First-principles data

3R-WSe$_2$ by r2SCAN+D3(BJ)-ATM -> total energy per atom referenced to the 2H (trigonal prismatic) polymorph 1.70 meV per atom